A15 Ta3Au (Pm-3n), Re substituting for Au, 1 in 8 by GAM -> electronic density of states near the Fermi level (within about 0.4 eV) 1.015 states/eV per atom
VZnO3 (Pnma, no. 62), (100) surface plane, 7.7 Å film by r2SCAN+D3(BJ) -> electronic density of states near the Fermi level (within about 0.2 eV) 0.201 states/eV per atom, DOS spin polarization near E_F 100 %, largest local spin magnetic moment μ_spin 1.312 μB
IrCu2Al9 (P4/mmm), Sn substituting for Al (site 4 of 4), 1 in 36 by r2SCAN meta-GGA -> electronic density of states near the Fermi level (within about 0.4 eV) 0.323 states/eV per atom
AlCu6Mg (P-6m2, no. 187), mercury dopant on an aluminum site, 1 in 6 by HSE06 hybrid DFT -> electronic density of states near the Fermi level (within about 0.4 eV) 0.237 states/eV per atom